Cs2PO4 in P21/m
functional: r2SCAN+rVV10
formation enthalpy: -2.2 eV/atom

BaPd₂Si in P6₃/mmc
functional: r²SCAN
formation enthalpy: -0.7 eV/atom

Cu₄(NH₃)(CN₂)₂ in P6₃mc
functional: r²SCAN
formation enthalpy: 0.1 eV/atom

La₂YSn₇ in Cmmm
functional: r²SCAN
formation enthalpy: -0.6 eV/atom